Simulation summary

At the PBEsol level, ordered Sn0.25Ge0.75O2 in Immm (ε_[010] = +0.8%, uniaxial) shows a unit-cell parameter a of 5.929 angstrom, a unit-cell edge length b of 6.395 angstrom, a lattice parameter c of 6.451 angstrom, a D_calc of 6.308 g/cm³, a mean nearest-neighbour distance of 1.906 angstrom and a shortest bond length from O to its first coordination sphere of 1.882 angstrom.